DFT (r2SCAN) gives the (10-10) surface of Sc2Ni3Ru (P63/mmc) a r²SCAN adsorption energy E$_{ads}$ of molecularly adsorbed H$_{2}$S of -0.97 eV.

DFT (r2SCAN) gives Ag$_{8}$GaAl$_{2}$ (C2/m, #12) a computed band gap of 0.00 eV.

r²SCAN+rVV10 predicts that SiTeS (C2/m, #12) has a hole self-trapping energy of 0.08 eV and a self-trapped hole (STH) level above E$_{v}$ of 0.58 eV.

DFT (r2SCAN) gives Fe$_{7}$Al$_{12}$ (P-1, #2) a shear modulus μ of 74 GPa and a Young's modulus (Y) of 186 GPa.

DFT (r2SCAN) gives a neutral Pt vacancy in Y7Pt3 (P63mc) (Pt-rich) a ΔE$_{f}$ of 3.32 eV.

DFT (r2SCAN) predicts that Li$_{7}$Ba$_{2}$NiN$_{4}$ (Imm2, #44) (remark: the magnetic order is undecided) has a net magnetic moment μ of 0.07 μ_B/atom.

DFT (r2SCAN) gives BaGaBi$_{2}$ (Cmcm, #63) a heat of formation of -0.52 eV/atom.

r²SCAN+rVV10 predicts that a (100) slab of CsEuAsSe$_{3}$ (P2$_{1}$/c, #14) has an E$_{surf}$ of 0.27 J/m^2.